Calculated properties

According to HSE06+TS (on r²SCAN+rVV10's structures), rhombohedral AlGeTe (R-3m) (scheme: MBD-FI, parts: layers) has an exfoliation energy in HSE06+TS of 19.0 meV/Å².